Simulation summary

r²SCAN run on Fe3IrN (Pm-3m) finished: formation energy from the elements = -0.07 eV per atom
r²SCAN run on BaBr4STl4 (I4/m) finished: magnetic moment per atom = 0.00 μ_B/atom